Computed values

TM gives Au3Cu (space group Pm-3m) a mean Fermi velocity of 8.476 10⁵ m/s.

MS1 predicts that B2 MnPd (space group Pm-3m) (-3% biaxial strain in the (111) plane) (remark: not the ground state; doubtful) has a mean Fermi velocity of 5.649 10⁵ m/s.

HISS gives Hf1 Te1 (space group P4/nmm, #129) (+3.6% biaxial strain in the (001) plane, other dimensions held) (remark: doubtful) a mean Fermi velocity of 2.765 10⁵ m/s.

vdW-DF3-opt2 predicts that L10 AuCu (space group P4/mmm, #123) (-0.8% uniaxial strain along [110]) (remark: doubtful) has a mean Fermi velocity of 9.438 10⁵ m/s.

SOGGA predicts that Heusler FeCo2Ge (space group Fm-3m) (-3% biaxial strain in the (110) plane) has a mean Fermi velocity of 2.258 10⁵ m/s, a spin polarisation near the Fermi level of -65.35 %, a largest spin moment on one atom of 2.678 μB, an energy relative to the unstrained cell of 26.74 meV/atom and a mean in-plane stress, positive in tension of -13.19 GPa.

LDA (VWN) gives L12 YPt$_3$ (remark: doubtful) a mean Fermi velocity of 3.981 10⁵ m/s.

hybrid DFT (HSE06) predicts that palladium ditelluride (PdTe$_2$) (space group P-3m1, #164) (+0.75% shear strain between [0001] and [1-100]) (remark: doubtful) has a mean Fermi velocity of 6.689 10⁵ m/s.

PBEsol+D3(BJ) predicts that indium monobismuthide (InBi) (space group P4/nmm, #129) (+4.5% biaxial strain in the (100) plane, other dimensions held) (remark: doubtful) has a mean Fermi velocity of 6.102 10⁵ m/s.

optB88-vdW gives Cr1 Mo3 (space group Fm-3m, #225) (at 5 GPa) (remark: doubtful) a mean Fermi velocity of 3.516 10⁵ m/s.

mBEEF gives scandium monoarsenide (ScAs) (space group Pm-3m, #221) (on the lattice of ScSb) (remark: doubtful) a mean Fermi velocity of 3.198 10⁵ m/s.

DFT (PBEsol) gives Bi1 In2 (space group Fm-3m, #225) (remark: doubtful) a mean Fermi velocity of 5.517 10⁵ m/s.

TASK predicts that alpha-Ta2C (space group P-3m1) (+3.38% shear strain between [1-100] and [0001]) has a mean Fermi velocity of 5.011 10⁵ m/s.

DFT (LDA) predicts that B2 TiIr (at 12 GPa) (remark: doubtful) has a mean Fermi velocity of 3.009 10⁵ m/s.

DFT (PBEsol) gives Al2 Eu1 Pt1 (space group R3m, #160) a mean Fermi velocity of 1.957 10⁵ m/s, a spin polarisation near the Fermi level of 65.11 %, a shear modulus (Hill average) of 39.27 GPa, a Young's modulus (Hill average) of 99.78 GPa, a largest spin moment on one atom of 6.734 μB and an energy relative to the Cmcm structure of 107.1 meV/atom.

MS-B86bl predicts that Al1 Pb1 Zn1 Zr1 (space group Pmmm, #47) (remark: doubtful) has a mean Fermi velocity of 6.058 10⁵ m/s.

BEEF-vdW predicts that Ca2 In1 (space group I4/mmm, #139) has a mean Fermi velocity of 5.451 10⁵ m/s.